Calculated properties

Ba4LiAg3Cu4As8 (space group I-42m) | r2SCAN+SOC (remark: doubtful: it includes the strain energy of another functional's geometry) | mixing enthalpy with respect to P4/nmm BaAgCuAs2 and P4/nmm BaLiCuAs2: -6.186 meV/atom
matlockite-type BaFI(100) slab, 6.9 Å film | r²SCAN | electron affinity χ: 1.10 eV
CdFeGe2O6 (space group C2/c) | PET-OMat-S (machine-learned potential) | bulk modulus B0: 99 GPa
Fe3Al (space group Fm-3m) | GGA-PBEsol | density of states within about 0.4 eV of the Fermi energy: 1.049 states/eV per atom | spin polarisation of the electronic states near the Fermi level: -18.10 % | highest spin moment of any atom: 2.346 Bohr magnetons; vs measured: ordered moment 2.14 μB (for Fe, Fe I site)
TbNiSb2 (space group P4/nmm) | GGA-PBEsol | density of states within about 0.2 eV of the Fermi energy: 1.949 states/eV per atom | spin polarisation of the electronic states near the Fermi level: -69.28 % | highest spin moment of any atom: 5.852 Bohr magnetons
ZnReF6(11-20) slab (space group R-3), 12.9 Å film | GAM | net magnetization: 0.38 μB/atom
Zn3Al2O6 (space group R3m), neutral interstitial Al (Al(i)), 44-atom cell | r2SCAN+rVV10 | M_tot per cell: 1 Bohr magnetons | highest spin moment of any atom: 0.086 Bohr magnetons
InCrS3, Cl dopant on a S site (Cl(S)) (next to 1 Cr and 2 In) in a sheet, 1 in 12 | r²SCAN | M_tot per cell: 13 Bohr magnetons | highest spin moment of any atom: 3.462 Bohr magnetons